First-principles data

[r2SCAN+U] VCr₂F₆ in C2: cell volume per atom = 12.6 Å3/atom
[r2SCAN+U] WF₃ in Im-3: cell volume per atom = 15.6 Å3/atom
[HSE06] Na5Ni3F18 in C2: cell volume per atom = 13.8 Å3/atom
[r2SCAN+rVV10] HfAu₂Cl₄F₂ in Fmmm: cell volume per atom = 24.0 Å3/atom